DFT results

The (100) surface of Sc6GeS3 (space group P21/m) was studied in r²SCAN+rVV10, where its surface energy equals 1.24 J/m2.
Within DFT (r2SCAN), a (100)-oriented surface of ferroelectric KH$_2$PO$_4$ is found to have a surface energy of 0.34 J/m2.
Within DFT (r2SCAN), a (10-17)-oriented surface of LaMg$_2$Ni$_9$ (space group R-3m) is found to have a surface energy of 1.89 J/m2.
The (010) surface of Lu2BiSc(BO3)4 (space group P1) was studied in DFT (r2SCAN), where its surface energy equals 0.85 J/m2.